| Formula | Symmetry | Theory | Result |
|---|---|---|---|
| orthorhombic Mg2Pd2Zn | Immm | r2SCAN | reflectance (λ = 450 nm) 55 %; reflectance (λ = 550 nm) 59 %; reflectance (λ = 633 nm) 59 %; reflectance (λ = 650 nm) 62 % |
| Cs2Li2SnI6 | C2/m | r²SCAN+rVV10 | minimum lithium–iodine bond distance d_min 2.61 Å; minimum tin–iodine bond distance d_min 3.16 Å; minimum cesium–iodine bond distance d_min 3.84 Å |
| LiFe(PO4)(OH) | P-1 | r²SCAN+U | elastic tensor component C11 187 GPa; elastic tensor component C12 54.3 GPa; elastic tensor component C13 40.1 GPa; elastic tensor component C22 208 GPa; elastic tensor component C23 65.6 GPa; elastic tensor component C33 150 GPa |
| cubic LaPtCu4 | F-43m | r2SCAN | average net Bader charge per La atom 1.43 e; average net Bader charge per Pt atom -0.98 e; average net Bader charge per Cu atom -0.11 e |